Calculations on GePb2C2Sn (P3m1, No. 156) with SCAN yield an electronic density of states near the Fermi level (within about 0.2 eV) of 0.368 states/eV per atom.

With GGA-PBE, we obtain for Sn2GeSi (Pmm2, No. 25) (remark: doubtful) an electronic density of states near the Fermi level (within about 0.2 eV) of 0.058 states/eV per atom.

With GGA-PBE, we obtain for TaTiGe4 (F222, No. 22) an electronic density of states near the Fermi level (within about 0.2 eV) of 0.344 states/eV per atom.

With r²SCAN, we obtain for Ni2FeGe (P4/mmm, No. 123) (+2% biaxial strain parallel to (001)) (remark: not the ground state) an electronic density of states near the Fermi level (within about 0.2 eV) of 0.681 states/eV per atom, a mean magnitude of the group velocity on the Fermi surface of 3.718 10⁵ m/s, a spin polarisation near the Fermi level of -34.26 % and a highest spin moment of any atom of 2.870 Bohr magnetons.

Calculations on D023 hafnium trialuminide (I4/mmm, No. 139) with GGA-PBEsol yield an electronic density of states near the Fermi level (within about 0.2 eV) of 0.282 states/eV per atom.

Calculations on Ni3Co4Mn (P-4m2, No. 115) (uniaxial strain ∥ [001]: +1%) with LDA yield an electronic density of states near the Fermi level (within about 0.2 eV) of 1.146 states/eV per atom, a spin polarisation near the Fermi level of -21.86 % and a highest spin moment of any atom of 2.787 Bohr magnetons.

With WC, we obtain for WMoN2 (Pmm2) an electronic density of states near the Fermi level (within about 0.2 eV) of 0.530 states/eV per atom and a mean magnitude of the group velocity on the Fermi surface of 5.381 10⁵ m/s.

With r²SCAN, we obtain for Si (Pm-3m) an electronic density of states near the Fermi level (within about 0.2 eV) of 0.396 states/eV per atom and a mean magnitude of the group velocity on the Fermi surface of 13.86 10⁵ m/s.